Relaxed structures from a DFT study of Mn on In's site in InAl7N8 (Cm)

They can include metastable forms and reference structures, such as a clean host or a free molecule. Learned potentials proposed many of the starting structures, and made any amorphous part.

A periodic cell (Al56In7MnN64, charge -1, atomic moments summing to 4.5 μB), relaxed in r2SCAN:
128
Lattice="-10.1702 -6.3149 -0.003 10.1702 -6.3149 0.003 0.0301 -6.3149 10.9582" pbc="T T T"
In -5.077 -9.473 0.003
N -2.965 -9.48 0.006
Al -0.026 -9.517 0.039
N 1.931 -9.468 0.025
N -8.078 -6.315 0.002
Al -5.126 -6.315 0.036
N -3.158 -6.315 0.027
In 0.001 -6.315 0.002
N 2.112 -6.315 0.006
Al 5.058 -6.315 0.039
N 6.988 -6.315 0.028
In -5.077 -3.157 0.003
N -2.965 -3.15 0.006
N 1.931 -3.162 0.025
Al -0.026 -3.113 0.038
Al -2.497 -11.073 0.941
Al 2.518 -11.074 0.942
Al -7.652 -7.871 0.939
Al 7.673 -7.872 0.944
N -0.64 -10.983 0.993
N -0.655 -8.017 1.01
Al -2.534 -7.903 0.952
Al 2.542 -7.896 0.953
N -5.752 -7.784 1.015
N 4.419 -7.78 1.019
N -5.753 -4.846 1.015
N 4.418 -4.85 1.019
Al -2.534 -4.727 0.952
Al 2.542 -4.733 0.953
N -0.655 -4.613 1.01
N -0.64 -1.647 0.993
Al -0.008 -11.053 2.722
Al -0.009 -1.578 2.722
N -3.174 -11.073 2.758
N 1.913 -11.034 2.769
N -8.258 -7.911 2.766
Al -5.095 -7.876 2.751
N -3.175 -7.878 2.763
Al -0.008 -7.92 2.754
N 1.907 -7.912 2.765
Al 5.082 -7.874 2.755
N 6.996 -7.872 2.761
Al -5.096 -4.754 2.751
N -3.176 -4.752 2.763
Al 5.082 -4.755 2.755
Al -0.008 -4.711 2.754
N 1.907 -4.718 2.765
N -0.703 -9.482 3.521
N -5.789 -6.315 3.525
N 4.377 -6.315 3.525
N -0.703 -3.149 3.521
Al -7.579 -9.467 3.649
Al -2.591 -9.48 3.647
Al 7.579 -9.466 3.65
Al -2.486 -12.63 3.65
N -0.57 -12.63 3.672
Al 2.487 -12.63 3.651
N -5.654 -9.472 3.663
Al 2.591 -9.477 3.652
N 4.516 -9.472 3.666
Al -2.491 -6.315 3.653
N -0.57 -6.315 3.664
Al 2.486 -6.315 3.651
In -5.064 -12.63 5.475
N -2.953 -12.63 5.485
Al -0.008 -12.63 5.512
N 1.947 -12.63 5.509
In -10.149 -9.474 5.475
N -8.035 -9.471 5.484
Al -5.09 -9.473 5.514
N -3.137 -9.471 5.505
In 0.022 -9.472 5.477
N 2.135 -9.474 5.486
Al 5.08 -9.471 5.517
N 7.033 -9.474 5.508
In -5.058 -6.315 5.479
N -2.946 -6.315 5.487
Al -0.005 -6.315 5.525
N 1.948 -6.315 5.505
Al -2.52 -14.207 6.435
Al 2.565 -14.21 6.437
Al -2.521 -11.052 6.435
Al 7.658 -11.054 6.447
Al -7.609 -11.048 6.438
Al 2.565 -11.049 6.437
Al -2.512 -7.89 6.444
Al 2.561 -7.896 6.441
N -0.642 -14.095 6.494
N -0.643 -11.165 6.495
N -5.727 -10.937 6.492
N 4.445 -10.937 6.496
N -5.725 -8.007 6.494
N 4.443 -8.007 6.495
N -0.635 -7.782 6.505
N -0.635 -4.848 6.505
N -3.165 -14.227 8.242
Al 0.004 -14.195 8.239
N 1.922 -14.189 8.243
Al 5.098 -14.224 8.242
N -8.242 -11.063 8.238
Al 0.004 -11.065 8.239
N 1.921 -11.07 8.243
Al -5.083 -11.035 8.238
N -3.164 -11.033 8.242
Al 5.098 -11.035 8.241
N 7.01 -11.036 8.25
N -3.16 -7.908 8.246
N 1.929 -7.881 8.241
Al 5.087 -7.909 8.24
Al 0.007 -7.852 8.274
Al 0.007 -4.778 8.274
N -0.696 -12.63 9.003
N -5.776 -9.47 9.003
N 4.394 -9.474 9.006
N -0.68 -6.315 9.049
Al -2.473 -15.791 9.134
N -0.557 -15.783 9.141
Al 2.501 -15.789 9.136
N -5.647 -12.629 9.14
Al -2.586 -12.63 9.132
Al 2.606 -12.629 9.134
N 4.523 -12.629 9.143
Al -2.473 -9.469 9.134
N -0.558 -9.477 9.141
Al 2.501 -9.47 9.136
Al -7.591 -12.63 9.155
Al 7.628 -12.63 9.158
Mn -10.112 -12.63 10.952

A periodic cell (Al56In7MnN64, charge +1, atomic moments summing to 2.8 μB), relaxed in r2SCAN:
128
Lattice="-10.1702 -6.3149 -0.003 10.1702 -6.3149 0.003 0.0301 -6.3149 10.9582" pbc="T T T"
In -5.08 -9.46 0.006
N -2.946 -9.494 0.018
Al -0.011 -9.501 0.006
N 1.919 -9.475 0.022
N -8.331 -6.313 0.002
Al -5.109 -6.315 0.028
N -3.158 -6.315 0.032
In 0.001 -6.315 0.006
N 2.113 -6.315 0.008
Al 5.043 -6.314 0.029
N 7.002 -6.314 0.019
In -5.081 -3.171 0.006
N 1.919 -3.154 0.02
N -2.947 -3.136 0.017
Al -0.012 -3.128 0.001
Al -2.544 -11.085 0.947
Al 7.624 -7.858 0.947
N -0.59 -1.506 0.946
N -0.588 -11.118 0.958
Al 2.48 -11.046 0.962
N -0.652 -8.046 1.004
Al -7.69 -7.897 0.957
Al -2.53 -7.903 0.955
Al 2.547 -7.891 0.956
N -5.806 -7.758 0.994
N 4.427 -7.785 1.011
N -5.806 -4.872 0.993
N 4.426 -4.844 1.011
Al -2.53 -4.726 0.955
Al 2.546 -4.738 0.955
N -0.651 -4.581 1.001
Al 5.055 -11.074 2.746
Al -5.116 -7.871 2.743
N -3.193 -7.877 2.748
Al -0.002 -7.918 2.748
N -3.193 -4.753 2.748
Al -0.002 -4.71 2.746
Al 0 -14.187 2.765
N -3.164 -11.076 2.75
Al 0.001 -11.067 2.77
N 1.9 -11.034 2.772
N -8.271 -7.909 2.766
N 1.909 -7.912 2.762
Al 5.079 -7.875 2.752
N 7.007 -7.868 2.752
Al 5.078 -4.754 2.753
N 1.909 -4.717 2.761
N -0.712 -9.49 3.492
N -5.801 -6.315 3.522
N 4.385 -6.315 3.521
N -0.712 -3.135 3.487
Al -2.605 -9.472 3.642
Al 7.565 -9.472 3.643
Al -2.501 -6.315 3.641
N -0.575 -6.313 3.648
Al 2.494 -6.314 3.648
Al -2.493 -12.629 3.664
N -0.575 -12.629 3.685
Al 2.488 -12.629 3.664
Al -7.577 -9.475 3.652
N -5.656 -9.471 3.656
Al 2.595 -9.468 3.656
N 4.516 -9.473 3.659
N -2.957 -12.63 5.488
Al -0.008 -12.631 5.534
N 1.944 -12.63 5.51
N -8.045 -9.471 5.478
Al -5.091 -9.472 5.512
N -3.137 -9.47 5.498
In 0.012 -9.475 5.468
N 2.127 -9.474 5.481
Al 5.08 -9.473 5.515
N 7.035 -9.476 5.5
In -5.062 -6.316 5.474
N -2.949 -6.316 5.474
Al -0.006 -6.315 5.509
N 1.944 -6.315 5.499
In 5.101 -6.315 5.48
In 0.011 -3.157 5.466
Al -2.531 -14.209 6.436
Al 2.565 -14.211 6.436
Al -2.531 -11.051 6.436
Al 7.651 -11.057 6.431
Al -7.609 -11.047 6.421
Al 2.566 -11.048 6.436
Al -2.519 -7.889 6.428
Al 2.563 -7.898 6.424
N -0.65 -14.101 6.499
N -0.651 -11.16 6.499
N -5.732 -10.937 6.493
N 4.448 -10.937 6.496
N -5.724 -8.008 6.493
N 4.439 -8.008 6.496
N -0.639 -7.774 6.504
N -0.639 -4.857 6.505
Al 0.021 -17.377 8.245
Al 0.011 -14.19 8.236
N 1.925 -14.193 8.244
N -8.247 -11.061 8.233
Al 0.011 -11.073 8.236
N 1.925 -11.068 8.243
Al -5.095 -11.035 8.239
Al 5.103 -11.038 8.237
N 7.032 -11.046 8.249
Al -5.069 -7.907 8.234
N -3.14 -7.901 8.246
Al 0.022 -7.887 8.242
N 1.924 -7.886 8.235
Al 5.076 -7.911 8.242
N -3.173 -14.224 8.251
N -3.174 -11.038 8.251
N -0.693 -12.631 9.008
N -5.769 -9.467 9.008
N 4.402 -9.479 9.011
Al -2.479 -15.787 9.131
N -0.559 -15.792 9.139
Al 2.514 -15.781 9.127
Al -7.628 -12.631 9.116
Al -2.579 -12.631 9.135
Al 2.606 -12.63 9.131
N 4.529 -12.63 9.14
Al 7.605 -12.632 9.148
Al -2.48 -9.474 9.13
N -0.56 -9.471 9.136
Al 2.514 -9.48 9.126
N -0.609 -6.322 9.129
N -5.699 -12.63 9.163
Mn 10.15 -12.625 10.948

A periodic cell (Al28In3MnN32, charge +2, net moment 2 μB), relaxed in HSE06 with forces of up to 0.12 eV/Å left:
64
Lattice="-5.0701 6.3149 5.4776 5.0701 6.3149 -5.4776 -5.1002 6.3149 -5.4806" pbc="T T T"
Mn -0.031 12.629 -10.945
Al -0.005 11.083 -8.19
N -0.712 9.515 -7.469
Al -2.602 9.494 -7.323
Al -2.518 12.63 -7.305
N -0.589 12.63 -7.27
Al -2.601 15.766 -7.323
N -3.289 6.315 -5.467
Al -0.072 6.314 -5.459
N 1.867 6.315 -5.455
N 2.116 9.441 -5.46
Al -5.079 9.474 -5.497
N -3.155 9.489 -5.463
In -0.016 9.484 -5.484
In -5.091 12.63 -5.475
N -2.98 12.63 -5.475
Al -5.078 15.787 -5.496
N -3.155 15.77 -5.464
N -5.657 7.784 -4.609
N -5.659 17.476 -4.608
N -0.73 7.779 -4.5
Al -2.604 7.928 -4.513
Al 2.509 7.853 -4.546
N -5.738 10.896 -4.476
Al -2.543 11.07 -4.512
Al -2.543 14.189 -4.512
N -5.738 14.365 -4.477
N -0.656 11.173 -4.409
Al -0.032 4.767 -2.75
N -3.186 4.717 -2.706
N 1.908 4.762 -2.745
Al -5.074 7.861 -2.713
N -3.185 7.913 -2.708
Al -0.03 7.862 -2.75
N 1.91 7.868 -2.746
Al -5.104 11.023 -2.724
Al 0.02 11.032 -2.683
N -3.168 11.053 -2.694
Al -5.105 14.237 -2.724
N -3.169 14.205 -2.694
N -0.704 6.315 -1.956
N -5.781 9.429 -1.992
Al -7.636 12.63 -1.863
Al -2.5 3.152 -1.82
N -0.576 3.17 -1.824
Al -2.587 6.315 -1.818
Al -2.498 9.477 -1.82
N -0.575 9.458 -1.824
N -5.719 12.63 -1.818
Al -2.633 12.63 -1.784
N -0.609 12.63 -1.675
N -3.129 6.315 0.037
In -5.087 9.46 -0.006
N -2.955 9.503 0.017
Al -5.083 6.313 0.072
Al -2.564 11.091 0.933
Al -2.523 4.717 0.952
Al -2.523 7.913 0.952
Al -7.677 11.017 0.965
N -5.803 11.166 0.977
N -5.726 7.77 1.067
N -3.159 4.741 2.767
Al -5.051 7.912 2.793
N -3.16 7.89 2.767

A periodic cell (Al28In3MnN32, charge +1, net moment 3 μB), relaxed in HSE06 with forces of up to 0.13 eV/Å left:
64
Lattice="-5.0701 6.3149 5.4776 5.0701 6.3149 -5.4776 -5.1002 6.3149 -5.4806" pbc="T T T"
Al -0.013 11.075 -8.187
N -0.719 9.502 -7.456
Al -2.612 9.486 -7.318
Al -2.519 12.63 -7.299
N -0.595 12.63 -7.264
Al -2.613 15.774 -7.318
N -3.241 6.315 -5.475
Al -0.049 6.315 -5.456
N 1.9 6.315 -5.464
Mn 5.051 6.315 -5.477
Al -5.095 9.441 -5.477
N 2.122 9.443 -5.46
N -3.163 9.48 -5.459
In -0.005 9.467 -5.484
In -5.093 12.63 -5.473
N -2.983 12.63 -5.469
Al -5.095 15.818 -5.477
N -3.163 15.78 -5.459
Al -0.019 12.63 -5.416
N -5.672 7.816 -4.53
N -0.728 7.773 -4.496
Al -2.612 7.904 -4.516
Al 2.535 7.858 -4.534
N -5.736 10.897 -4.476
Al -2.54 11.059 -4.518
Al -2.54 14.2 -4.518
N -5.736 14.363 -4.476
N -5.671 17.443 -4.53
N -0.655 11.158 -4.444
N -3.183 4.716 -2.699
Al -0.031 4.761 -2.749
N 1.904 4.762 -2.735
Al -5.084 7.87 -2.71
N -3.183 7.914 -2.699
Al -0.032 7.868 -2.748
N 1.904 7.868 -2.735
Al -5.107 11.025 -2.722
N -3.175 11.049 -2.703
Al 0 11.063 -2.701
Al -5.106 14.235 -2.722
N -3.175 14.21 -2.703
N -0.705 6.315 -1.955
N -5.79 9.442 -1.978
Al -2.496 3.149 -1.822
N -0.574 3.163 -1.825
Al -2.592 6.315 -1.817
Al -2.496 9.48 -1.822
N -0.575 9.467 -1.824
Al -7.645 12.63 -1.849
N -5.714 12.63 -1.814
Al -2.58 12.629 -1.814
N -0.625 12.63 -1.814
N -3.13 6.314 0.038
In -5.075 9.477 -0.006
N -2.948 9.501 0.018
Al -2.534 11.087 0.943
Al -2.521 4.719 0.954
N -5.725 7.787 1.033
Al -2.521 7.91 0.954
Al -7.681 11.041 0.962
N -5.797 11.172 0.981
N -3.164 4.74 2.759
Al -5.069 7.881 2.776
N -3.163 7.89 2.759

A periodic cell (Al28In3MnN32, net moment 4 μB), relaxed in HSE06 with forces of up to 0.12 eV/Å left:
64
Lattice="-5.0701 6.3149 5.4776 5.0701 6.3149 -5.4776 -5.1002 6.3149 -5.4806" pbc="T T T"
Al -0.042 11.06 -8.23
N -0.719 9.487 -7.447
Al -2.614 9.484 -7.318
Al -2.515 12.628 -7.303
N -0.593 12.627 -7.273
Al -2.618 15.78 -7.312
Mn -5.099 6.337 -5.477
Al -0.051 6.319 -5.451
N 1.895 6.314 -5.456
N -3.14 6.364 -5.485
Al -5.095 9.439 -5.456
N 2.128 9.449 -5.464
N -3.155 9.492 -5.46
In 0.007 9.471 -5.485
In -5.089 12.628 -5.48
N -2.979 12.633 -5.47
N -3.17 15.789 -5.456
Al -0.026 12.628 -5.422
N -0.697 7.786 -4.481
N -5.671 7.888 -4.502
Al -2.585 7.903 -4.531
Al 2.566 7.86 -4.532
N -5.738 10.913 -4.476
Al -2.538 11.059 -4.517
N -0.653 11.155 -4.45
Al -2.546 14.208 -4.517
N -5.743 14.338 -4.478
N -5.744 17.357 -4.521
N -3.194 4.718 -2.711
Al -0.031 4.755 -2.74
N 1.894 4.761 -2.728
Al -5.087 7.883 -2.723
N -3.178 7.911 -2.705
Al -0.022 7.872 -2.738
N 1.908 7.869 -2.729
Al -5.107 11.028 -2.722
N -3.183 11.04 -2.707
Al -0.008 11.066 -2.696
Al -5.105 14.227 -2.726
N -3.176 14.212 -2.703
N -0.711 6.313 -1.957
N -5.795 9.451 -1.968
N -0.657 12.604 -1.855
Al -2.496 3.154 -1.828
N -0.575 3.156 -1.82
Al -2.602 6.312 -1.824
Al -2.5 9.473 -1.826
N -0.579 9.46 -1.82
Al -7.632 12.64 -1.825
N -5.697 12.63 -1.82
Al -2.572 12.618 -1.808
N -3.138 6.31 0.034
In -5.085 9.474 0
N -2.971 9.483 0.006
Al -0.024 9.514 0.027
Al -7.681 11.077 0.941
Al -2.521 11.067 0.941
Al -2.521 4.721 0.958
N -5.732 7.782 1.035
Al -2.527 7.906 0.952
N -5.788 11.171 0.993
N -3.163 4.746 2.762
Al -5.077 7.855 2.789
N -3.165 7.888 2.755

A periodic cell (Al28In3MnN32, charge -1, net moment 5 μB), relaxed in HSE06 with forces of up to 0.17 eV/Å left:
64
Lattice="-5.0701 6.3149 5.4776 5.0701 6.3149 -5.4776 -5.1002 6.3149 -5.4806" pbc="T T T"
Al -0.04 11.051 -8.236
N -0.726 9.482 -7.437
Al -2.619 9.478 -7.311
Al -2.511 12.63 -7.304
N -0.592 12.63 -7.277
Al -2.618 15.782 -7.311
N -3.008 6.315 -5.48
N 1.879 6.315 -5.453
N -3.16 9.483 -5.455
In -0.001 9.47 -5.483
N 2.108 9.464 -5.474
In -5.084 12.631 -5.486
N -2.974 12.63 -5.467
N -3.159 15.778 -5.455
Al -0.068 6.316 -5.446
Al -5.119 9.426 -5.441
Al -0.03 12.63 -5.427
Al -5.118 15.832 -5.44
N -0.685 7.793 -4.467
Al -2.582 7.871 -4.542
Al 2.57 7.873 -4.536
N -5.742 7.965 -4.487
N -5.743 10.933 -4.483
Al -2.539 11.051 -4.516
N -0.656 11.156 -4.454
Al -2.539 14.209 -4.516
N -5.743 14.326 -4.481
N -5.743 17.294 -4.488
Al -5.109 7.893 -2.758
N -3.187 4.719 -2.71
Al -0.021 4.752 -2.732
N 1.899 4.761 -2.718
N -3.187 7.911 -2.711
Al -0.021 7.877 -2.73
N 1.9 7.869 -2.718
Al -5.108 11.03 -2.73
N -3.188 11.034 -2.71
Al -0.022 11.093 -2.684
Al -5.109 14.23 -2.728
N -3.189 14.224 -2.71
N -0.716 6.314 -1.958
N -5.795 9.463 -1.96
N -0.714 12.63 -1.917
Al -2.501 3.159 -1.83
N -0.581 3.164 -1.818
Al -2.61 6.315 -1.83
Al -2.499 9.47 -1.829
N -0.579 9.466 -1.817
Al -7.617 12.63 -1.808
N -5.678 12.629 -1.832
Al -2.579 12.629 -1.808
N -3.143 6.314 0.032
In -5.07 9.473 -0.004
N -2.962 9.48 0.004
Mn -10.146 12.629 -0.01
Al -7.654 11.075 0.936
Al -2.501 11.072 0.941
Al -2.525 4.724 0.955
N -5.727 7.789 1.024
Al -2.525 7.904 0.955
N -5.757 11.152 1.009
N -3.167 4.746 2.758
Al -5.092 7.852 2.794
N -3.168 7.884 2.758

A periodic cell (Al28In3MnN32, charge +4), relaxed in HSE06 with forces of up to 0.25 eV/Å left:
64
Lattice="-5.0701 6.3149 5.4776 5.0701 6.3149 -5.4776 -5.1002 6.3149 -5.4806" pbc="T T T"
Al 0.009 11.085 -8.133
N -0.714 9.519 -7.469
Al -2.599 9.495 -7.326
Al -2.532 12.63 -7.298
N -0.604 12.631 -7.274
Al -2.598 15.764 -7.327
Mn -5.078 6.308 -5.464
N -3.381 6.317 -5.47
Al -0.089 6.315 -5.464
N 2.122 9.439 -5.457
N -3.159 9.493 -5.464
In -0.017 9.486 -5.485
In -5.094 12.63 -5.473
N -2.985 12.63 -5.473
N -3.159 15.767 -5.466
N 1.85 6.314 -5.45
N -5.619 7.698 -4.658
N -5.623 17.554 -4.652
N -0.735 7.779 -4.504
Al 2.442 7.853 -4.548
Al -2.583 7.989 -4.48
N -5.732 10.89 -4.473
Al -2.535 11.084 -4.508
Al -2.535 14.176 -4.508
N -5.732 14.368 -4.472
N -0.648 11.177 -4.404
N -3.189 4.716 -2.708
Al -0.032 4.779 -2.75
N 1.912 4.761 -2.748
Al -5.06 7.859 -2.66
N -3.188 7.915 -2.708
Al -0.031 7.851 -2.749
N 1.914 7.869 -2.749
Al -5.105 11.015 -2.725
Al 0.042 10.981 -2.707
N -3.164 11.056 -2.694
Al -5.105 14.245 -2.724
N -3.164 14.204 -2.694
N -0.704 6.315 -1.951
N -5.782 9.425 -1.993
Al -7.609 12.63 -1.936
Al -2.504 3.142 -1.815
N -0.584 3.175 -1.823
Al -2.58 6.315 -1.815
Al -2.501 9.488 -1.815
N -0.582 9.455 -1.824
N -5.718 12.63 -1.821
Al -2.723 12.63 -1.78
N -0.557 12.631 -1.572
Al 0.036 3.204 -0.044
N -3.128 6.316 0.033
Al 0.036 9.424 -0.043
In -5.088 9.461 -0.007
N -2.949 9.505 0.019
Al -5.075 6.314 0.076
Al -2.513 4.723 0.938
Al -2.514 7.908 0.939
Al -2.631 11.09 0.932
Al -7.655 10.957 0.997
N -5.807 11.167 0.973
N -5.718 7.769 1.072
N -3.156 4.74 2.764
N -3.157 7.889 2.765
Al -5.029 7.965 2.77

A periodic cell (Al28In3MnN32, charge -2, net moment 4 μB), relaxed in HSE06 with forces of up to 0.15 eV/Å left:
64
Lattice="-5.0701 6.3149 5.4776 5.0701 6.3149 -5.4776 -5.1002 6.3149 -5.4806" pbc="T T T"
Al -0.052 11.055 -8.203
N -0.726 9.483 -7.398
Al -2.617 9.481 -7.297
Al -2.509 12.628 -7.293
Al -2.605 15.782 -7.319
N -0.592 12.632 -7.244
N -2.972 6.326 -5.48
Al -0.087 6.317 -5.457
N 1.853 6.316 -5.453
N 2.115 9.456 -5.479
N -2.97 12.626 -5.457
In -5.083 12.663 -5.482
N -3.111 15.759 -5.457
Al -5.118 9.405 -5.442
N -3.155 9.486 -5.446
In 0.004 9.487 -5.439
Al -0.02 12.626 -5.392
N -0.69 7.786 -4.474
N -5.725 7.926 -4.516
Al -2.59 7.87 -4.541
Al 2.594 7.855 -4.548
N -5.728 10.936 -4.506
Al -2.521 11.052 -4.496
Al -2.531 14.206 -4.511
N -5.73 14.378 -4.502
N -0.638 11.163 -4.395
N -5.809 17.297 -4.401
Al -5.116 7.869 -2.785
N -3.193 4.719 -2.713
Al -0.03 4.749 -2.725
N 1.88 4.762 -2.697
N -3.202 7.899 -2.715
Al -0.03 7.862 -2.74
N 1.901 7.862 -2.721
Al -5.113 11.029 -2.748
N -3.2 11.032 -2.705
N -3.207 14.235 -2.716
Al -5.118 14.256 -2.742
Al 0.01 11.104 -2.541
N -0.72 6.305 -1.955
N -5.784 9.453 -1.985
N -0.622 9.407 -1.851
N -5.675 12.635 -1.854
N -0.775 12.694 -1.947
Al -2.505 3.156 -1.834
N -0.585 3.17 -1.821
Al -2.612 6.315 -1.832
Al -2.512 9.456 -1.836
Al -7.618 12.62 -1.812
Al -2.607 12.641 -1.808
Mn 0.064 12.441 -0.112
N -3.13 6.321 0.031
In -5.088 9.475 -0.021
N -2.983 9.491 -0.002
Al 0.012 9.652 -0.02
Al -2.509 4.721 0.94
Al -2.51 7.929 0.947
Al -7.656 11.073 0.921
N -5.718 7.798 1.024
Al -2.532 11.078 0.956
N -5.754 11.152 1.01
N -3.122 4.74 2.73
Al -5.094 7.868 2.791
N -3.162 7.889 2.757

A periodic cell (Al28In3MnN32, charge +4, net moment 4 μB), relaxed in HSE06 with forces of up to 0.11 eV/Å left:
64
Lattice="-5.0701 6.3149 5.4776 5.0701 6.3149 -5.4776 -5.1002 6.3149 -5.4806" pbc="T T T"
Mn -0.035 12.63 -10.939
Al -0.002 11.075 -8.2
N -0.716 9.514 -7.464
Al -2.521 12.63 -7.359
Al -2.606 9.491 -7.326
N -0.601 12.63 -7.285
Al -2.606 15.768 -7.326
N -3.294 6.315 -5.468
N 1.875 6.315 -5.454
N -3.155 9.478 -5.464
In -0.013 9.478 -5.501
N 2.108 9.462 -5.452
N -2.94 12.63 -5.46
N -3.155 15.781 -5.464
N -5.659 7.786 -4.608
Al 2.51 7.859 -4.551
N -5.659 17.473 -4.608
N -0.734 7.778 -4.495
Al -2.622 7.914 -4.516
N -5.708 10.887 -4.47
Al -2.593 11.01 -4.477
Al -2.593 14.249 -4.477
N -5.708 14.372 -4.47
N -0.687 11.221 -4.409
N 1.916 4.759 -2.751
N 1.916 7.871 -2.751
N -3.182 4.724 -2.71
Al -0.01 4.754 -2.744
Al -5.072 7.87 -2.722
N -3.182 7.906 -2.71
Al -0.01 7.876 -2.744
Al -5.099 11.026 -2.705
N -3.169 11.046 -2.68
Al 0.022 11.045 -2.653
Al -5.099 14.234 -2.705
N -3.169 14.214 -2.68
N -0.672 6.315 -1.962
N -5.786 9.43 -1.986
Al -7.637 12.63 -1.861
Al -2.501 3.165 -1.816
N -0.578 3.169 -1.829
Al -2.581 6.315 -1.837
Al -2.501 9.464 -1.816
N -0.578 9.461 -1.829
N -5.72 12.63 -1.815
Al -2.627 12.63 -1.781
N -0.609 12.63 -1.674
Al 0.024 3.143 -0.025
Al -5.025 6.315 -0.006
N -3.103 6.315 0.031
In -0.088 6.315 0.014
In -5.083 9.467 -0.023
N -2.962 9.483 0.025
Al 0.024 9.486 -0.025
Al -5.11 12.63 -0.009
Al -2.56 11.086 0.926
Al -2.519 4.718 0.966
Al -2.519 7.912 0.966
Al -7.692 11.031 0.962
N -5.804 11.167 0.983
N -5.757 7.723 1.069
N -3.163 4.743 2.762
Al -5.048 7.899 2.825
N -3.163 7.887 2.762

A periodic cell (Al28In3MnN32, charge +2, net moment 2 μB), relaxed in DD-RSH-CAM with forces of up to 0.16 eV/Å left:
64
Lattice="-5.0701 6.3149 5.4776 5.0701 6.3149 -5.4776 -5.1002 6.3149 -5.4806" pbc="T T T"
Mn -0.034 12.63 -10.952
Al 0.002 11.072 -8.173
N -0.719 9.507 -7.467
Al -2.605 9.494 -7.324
Al -2.524 12.63 -7.297
N -0.593 12.629 -7.281
Al -2.607 15.765 -7.324
N -3.21 6.315 -5.463
Al -0.064 6.316 -5.453
N 1.882 6.315 -5.451
Al -5.077 9.488 -5.498
N -3.155 9.488 -5.462
In -0.021 9.482 -5.484
N 2.109 9.454 -5.461
In -5.095 12.63 -5.477
N -2.984 12.63 -5.469
Al -5.078 15.77 -5.498
N -3.156 15.771 -5.461
Al -0.019 12.631 -5.414
N -5.681 7.844 -4.569
N -5.68 17.414 -4.569
N -0.722 7.778 -4.497
Al -2.591 7.937 -4.505
Al 2.494 7.868 -4.546
N -5.738 10.9 -4.474
Al -2.54 11.072 -4.513
Al -2.54 14.188 -4.513
N -5.739 14.358 -4.473
N -0.656 11.176 -4.418
N -3.182 4.716 -2.706
Al -0.029 4.772 -2.746
N 1.91 4.763 -2.745
Al -5.07 7.872 -2.695
N -3.183 7.913 -2.705
Al -0.031 7.859 -2.746
N 1.908 7.866 -2.744
Al -5.105 11.02 -2.725
Al 0.021 11.017 -2.7
N -3.172 11.051 -2.699
Al -5.105 14.238 -2.725
N -3.172 14.21 -2.699
N -0.707 6.315 -1.958
N -5.791 9.437 -1.989
Al -7.624 12.629 -1.875
Al -2.499 3.151 -1.816
N -0.574 3.174 -1.824
Al -2.586 6.315 -1.817
Al -2.501 9.479 -1.816
N -0.576 9.457 -1.823
N -5.712 12.629 -1.813
Al -2.652 12.63 -1.791
N -0.633 12.629 -1.758
N -3.136 6.314 0.035
In -5.091 9.462 -0.007
N -2.962 9.491 0.017
Al -2.574 11.077 0.931
Al -2.52 4.722 0.952
Al -2.521 7.908 0.951
Al -7.659 11.008 0.972
N -5.79 11.167 0.981
N -5.726 7.77 1.061
N -3.161 4.741 2.766
Al -5.048 7.927 2.779
N -3.16 7.889 2.765

A periodic cell (Al28In3MnN32, charge +1, net moment 3 μB), relaxed in DD-RSH-CAM with forces of up to 0.18 eV/Å left:
64
Lattice="-5.0701 6.3149 5.4776 5.0701 6.3149 -5.4776 -5.1002 6.3149 -5.4806" pbc="T T T"
Al -0.01 11.065 -8.182
N -0.723 9.496 -7.458
Al -2.614 9.483 -7.32
Al -2.519 12.63 -7.299
N -0.593 12.63 -7.277
Al -2.613 15.777 -7.321
Al -0.051 6.314 -5.452
N 1.902 6.315 -5.459
N 2.12 9.445 -5.458
Al -5.089 9.464 -5.481
N -3.16 9.475 -5.459
In -0.009 9.468 -5.485
In -5.095 12.63 -5.475
N -2.986 12.63 -5.472
Al -5.089 15.796 -5.48
N -3.159 15.784 -5.46
N -3.19 6.315 -5.444
Al -0.028 12.63 -5.424
N -0.712 7.773 -4.485
N -5.671 7.856 -4.518
Al -2.591 7.914 -4.503
Al 2.532 7.862 -4.535
N -5.744 10.904 -4.473
Al -2.543 11.062 -4.523
N -0.661 11.159 -4.455
Al -2.543 14.198 -4.523
N -5.744 14.355 -4.474
N -5.672 17.404 -4.518
N -3.181 4.715 -2.695
Al -0.029 4.761 -2.736
N 1.907 4.761 -2.735
Al -5.08 7.88 -2.704
N -3.18 7.914 -2.695
Al -0.029 7.869 -2.737
N 1.907 7.869 -2.736
Al -5.105 11.025 -2.725
N -3.177 11.045 -2.708
Al -0.01 11.072 -2.713
Al -5.106 14.235 -2.725
N -3.177 14.214 -2.708
N -0.706 6.315 -1.954
N -5.793 9.448 -1.981
Al -7.644 12.63 -1.85
N -0.66 12.629 -1.866
Al -2.496 3.148 -1.817
N -0.576 3.157 -1.825
Al -2.59 6.315 -1.813
Al -2.496 9.482 -1.817
N -0.575 9.473 -1.824
N -5.716 12.63 -1.813
Al -2.584 12.63 -1.82
N -3.137 6.315 0.037
In -5.079 9.476 -0.007
N -2.95 9.5 0.02
Mn -0.024 12.63 -0.01
Al -2.539 11.083 0.943
Al -2.526 4.72 0.955
N -5.731 7.786 1.022
Al -2.526 7.91 0.955
Al -7.661 11.03 0.974
N -5.782 11.171 0.992
N -3.168 4.744 2.761
Al -5.08 7.872 2.765
N -3.169 7.886 2.761
